Computed values

orthorhombic Hf₃NiPt₂ (Cmcm) / DFT-r2SCAN / net spin moment: 0.00 Bohr magnetons per atom
NaPrTe2 (Fd-3m) / r2SCAN+rVV10 (remark: 4f moments left out) / net spin moment: 0.00 Bohr magnetons per atom
cubic LiRb₃Si₄ (P2₁3) / DFT-HSE06 / computed minimum vertical gap between the valence and conduction bands: 2.13 eV / computed Eg (with SOC): 2.08 eV
trigonal C₄MgOSi₄ (P3m1) / DFT-PBEsol / density ρ: 3.26 g/cm³ / energy above the convex hull of competing phases: 25 meV atom⁻¹